Compound & Symmetry & Method & Remark & Excess enthalpy over a mechanical mixture of I4/mmm Rh₃Ni₄ and I4/mmm Rh₃Pt₄ [meV atom⁻¹] \\
\hline
Rh3Ni2Pt2 & Cmcm & LDA & doubtful: it includes the strain energy of another functional's geometry & -30.36 \\